Simulation summary

r2SCAN run on one additional Ar atom incorporated in an amorphous TaN matrix, in one cell, at the most stable site, with nearby atoms N 2.69, N 2.74, N 2.74, N 2.75, N 2.78, N 2.80, Ta 2.93, Ta 2.94, Ta 2.98, N 3.09, Ta 3.09, Ta 3.10, Ta 3.13, Ta 3.35, Ta 3.36, Ta 3.42 Å away (remark: a most stable site has a host atom moved to another place, and a lower one may have been missed; a learned potential made the glass) finished: Bader effective charge of Ar = -0.12 e, rough estimate of the partial volume of argon = 16.4 Å^3, Δr_max over all host atoms (found for Ta) = 3.21 Å
r2SCAN run on an extra Ar atom in amorphous Ta2N, in one cell, at the most stable site, with nearby atoms N 2.71, N 2.72, Ta 2.74, N 2.81, Ta 2.82, Ta 2.86, N 2.92, N 2.97, Ta 3.17, Ta 3.30, Ta 3.38, Ta 3.47 Å away (remark: a learned potential made the glass) finished: Bader effective charge of Ar = -0.13 e, rough estimate of the partial volume of argon = 25.1 Å^3, Δr_max over all host atoms (found for N) = 1.45 Å
r2SCAN run on Ti2AlC [P63/mmc], Ar trapped at a vacancy of Ti, Ar next to 5 Ti and 7 Al, one Al atom moved from its own site to a site of Ti finished: net Bader charge of argon = -0.26 e, V_Bader(Ar) = 19.3 Å^3